* a-HfO2 with a surface OH coverage of 6.7 per nm², (1-ethyl-1,4-cyclohexadiene)(ethylbenzene)ruthenium adsorbed, 1.19 nm² supercell, gas pressure 10 Pa: transition-state theory on r2SCAN+rVV10 (remark: not checked against measurements; crowded by its periodic images; one patch of a glass that a learned potential made) lg θeq for molecular adsorption at 250 °C, with no reactions considered -2.5
* SiO2(101) (α-cristobalite) with a surface hydroxyl density of 4.9 nm⁻² in the form of single silanols, etch step (*O)3SiF + HCl(g) → (*O)2SiClF + *OH (HCl breaking the Si-O back bond), 1.63 nm² surface cell: r2SCAN+rVV10 (remark: not checked against measurements) adsorption energy before reaction (negative if bound) -0.49 eV, reaction energy ΔEr from the isolated reactants to the product 0.76 eV, lowest reaction energy found among the sites, separated reactants to product 0.08 eV
* amorphous InGaZnO4 of low density (4.75 g/cm³), Ga atom (bonded to 4 O; 3.67 Å from the defect) at an O vacancy (charge 0; the missing O was bonded to 2 In and 1 Ga; nearest metals In at 1.5 Å, Ga at 1.9 Å, Zn at 3.0 Å, In at 3.1 Å and Ga at 3.4 Å): r2SCAN meta-GGA (remark: not checked against measurements; a learned potential made the glass; includes a lasting rearrangement of the glass; with the core hole its sign may differ) initial-state Ga 1s binding energy relative to the average for gallium in the defect-free film -0.11 eV, Ga 1s binding energy shift without final-state effects, relative to the same atom in the absence of the defect -0.48 eV
* wet-etch step in which HF in water breaks the Ge-O bond of the GeO2 cluster model Ge(OH)F2-OGe(OH)3, extra explicit waters: 3, etchant: 1 M, mechanism: associative: ωB97M-V/SMD//B3LYP-D4 (remark: this method missed its lab check) Gibbs energy at 25 °C of the fifth transition state, in which the germanium–oxygen bond breaks, measured from the separate reactants 12.3 kJ mol⁻¹, relative free energy of the product complex (PC) at 25 °C, with the sum of the isolated reactants set to zero -13.3 kJ mol⁻¹
* gas-phase reaction PH2(OEt) → PH2(OH) + C2H4: r2SCAN-D4//PBE0-D3(BJ) (remark: not checked against measurements) HTS − H_reactants at 298 K, single step 232.8 kJ mol⁻¹
* zirconia (Pca2_1, orthorhombic), zinc interstitial: G0W0 from r2SCAN + r2SCAN relaxation energies (remark: a lower state may be missing; the host's gap may be too narrow; not converged with the cell's size; not checked against measurements) (2+/0) thermodynamic transition level above the valence band edge 4.27 eV
* loss of one H atom from adsorbed C2H5 to the Ru(10-15) surface, leaving CH3CH* and H*: rev-vdW-DF2 (remark: this method missed its lab check) barrier height from the adsorbed reactant to the transition state 0.44 eV
* monoclinic gallium oxide, carbon–nitrogen defect pair (C_{O}–N_{O}), charge +3, at a 3-fold site of O, C1 symmetry, atom: the defect's N, with 1 C and 2 Ga as neighbours: r2SCAN meta-GGA (remark: the structure may be metastable in r2SCAN) ωE (stiffest axis, all other atoms clamped) 1064 cm-1, single-atom vibrational frequency along the axis of intermediate stiffness with all other atoms frozen 640 cm-1, ν̃_E (softest axis, all other atoms fixed) 401 cm-1
* a bilayer of MoSSe (S-Mo-Se from the bottom) on MoSSe (Se-Mo-S from the bottom) midway between AbA BcB and AbA CaC stacking, sites lettered from the bottom, anions in capitals: rev-vdW-DF2 (remark: not checked against measurements; sensitive to the choice of valence shells) energy measured from that of the AbA BcB registry 17.74 meV per unit cell, interlayer distance between facing atomic planes 3.094 angstrom
* diamond cubic silicon (Fd-3m, cubic), substitutional sulfur, N↑ − N↓ equivalent to 0 μB at q = +2 and 1 μB at q = +1: DD-r2SCAN (remark: such values missed their lab check) classical (Franck-Condon) emission energy for radiative electron capture at charge +2 0.66 eV, optical ionization energy (vertical) for electron detrapping from charge +1 0.72 eV, vertical transition energy for radiative hole capture, initial charge state +1 0.43 eV, vertical photoionization energy for hole emission from charge state +2 0.49 eV
* electron-attachment-induced fragmentation of vapor-phase PtOF into PtF⁻ and neutral O: B2GP-PLYP-D3(BJ)//ωB97X-D3(BJ) (remark: not checked against measurements; a ground state's spin is unsure) thermochemical threshold at 0 K 1.95 eV
* In2IrLi (Fm-3m, cubic): r2SCAN meta-GGA (remark: not checked against measurements) electron-phonon coupling parameter 0.405, λtr 0.390, logarithmic average phonon frequency ω_log 10.1 meV